Calculated properties

PET-OMat-S (machine-learned potential) gives GeSiN2O (Cm) (-0.5% biaxial strain in the (001) plane) a lowest ω_opt(Γ) (< 0 if imaginary) of 210.0 cm^-1.
DFT (LDA) predicts that MoHfTe4 (P-6m2) (on the lattice of MoReTe4) has a mean density of states in a window of roughly ±0.2 eV centred on EF of 0.358 states/eV per atom.
DFT-PBEsol gives double perovskite Ba2ZnMoO6 an electron effective mass of 1.41 m0.
DFT-PBE gives TiSiO4 (Pmc21) a volumetric mass density of 1.985 g/cm3, an average nearest-neighbor distance of 1.689 Å, a cell length a of 5.659 Å and a length of lattice vector b of 7.750 Å.
GLLB-SC gives Li16Nb2N8O (R-3) (+1.6% isotropic strain within the (0001) plane) a computed bandgap energy of 5.98 eV.
PET-MAD-S 1.6 (machine-learned potential) gives Ta3CN2 (Imm2) (applied [001]–[100] shear of +1.12%) an E_strained − E_unstrained of 0.902 meV/atom and a shear stress τ of 2.072 GPa.
DFT-PBE predicts that ordered Ti0.25Zr0.75O2 (Amm2) has a cell volume per atom of 11.3 Å³ per atom.
DFT-PBEsol gives Hf5C4N (R-3m) a mean density of states in a window of roughly ±0.2 eV centred on EF of 0.156 states/eV per atom.
PET-OMAD-S (machine-learned potential) predicts that Al3P3N8 (R-3m) has an elastic tensor component C44 of 212.3 GPa.
DFT (r2SCAN) gives MgSc2SnO6 (Imm2) a volumetric mass density of 4.550 g/cm3, an average nearest-neighbor distance of 2.018 Å, a cell length a of 5.640 Å, a length of lattice vector b of 8.260 Å, a lattice parameter c of 5.153 Å and an average Sn-site bond length (first coordination sphere) of 1.949 Å.
DFT (LDA) predicts that ordered Ga0.75Al0.25P0.75As0.25 (R3m) (under biaxial strain of +3% in the (0001) plane, other dimensions fixed) has a computed bandgap energy of 0.85 eV.
DFT-PBEsol gives L21 VMn2Si a mean density of states in a window of roughly ±0.2 eV centred on EF of 0.715 states/eV per atom, an average Fermi velocity of 2.435 10⁵ m/s, a spin polarization near the Fermi level of -34.05 % and a maximum spin magnetic moment on a single atom of 0.518 μB.